{"compound": "CsSbF6", "space_group": "Fm-3m, cubic", "method": "G0W0@r2SCAN", "min. E_g^dir (G0W0, r2SCAN start) [eV]": 11.49, "difference between the direct and fundamental band gaps (G0W0 from r2SCAN) [eV]": 0.00}
{"compound": "TcO(SO4)", "space_group": "Cmc21", "method": "r2SCAN", "density [g/cm3]": 3.69, "decomposition energy ΔE_d (compound minus competing phases) [meV atom⁻¹]": -51, "E_coh [eV per atom]": 4.79}
{"compound": "NiMn(BO3)F", "space_group": "Pna21", "method": "r2SCAN+U", "max. AM spin splitting [eV]": 0.05, "mean altermagnetic spin-splitting energy ⟨ΔE⟩ [eV]": 0.010, "stabilization energy of the best altermagnetic state over the best non-altermagnetic state [meV per magnetic atom]": 3.6}
{"compound": "Bi2MnCrO6", "space_group": "P1, triclinic", "method": "r2SCAN+U", "E_form [eV per atom]": -1.76}
{"compound": "NbW8Cr", "space_group": "P4/mmm", "method": "r2SCAN", "magnetic moment [μB per atom]": 0.00}
{"compound": "TiAs", "space_group": "P63/mmc, hexagonal", "method": "r2SCAN", "G-modulus [GPa]": 79.4, "elastic modulus [GPa]": 197}
{"compound": "TbAg2In", "space_group": "Fm-3m", "method": "PBE", "density [g/cm3]": 9.41, "decomposition energy ΔE_d (compound minus competing phases) [meV atom⁻¹]": -39, "N(E_F) [per eV per atom]": 0.36}
{"compound": "NaLi3Cl4", "space_group": "I-42m, tetragonal", "method": "HSE06", "E_form [eV per atom]": -1.93}
{"compound": "Y2AuZn", "space_group": "P4/mmm, tetragonal", "system": "NSP calculation", "method": "r2SCAN", "atomic volume [Å3/atom]": 22.8}
{"compound": "NaGaTe2", "space_group": "I-42d", "method": "HSEsol", "magnetic moment [μB per atom]": 0.00}
{"compound": "HfTiCo4Si2", "space_group": "P4/mmm, tetragonal", "method": "r2SCAN", "atomic volume [Å3/atom]": 12.3}
{"compound": "RbSiF5", "space_group": "R32", "method": "r2SCAN", "magnetic moment [μB per atom]": 0.00}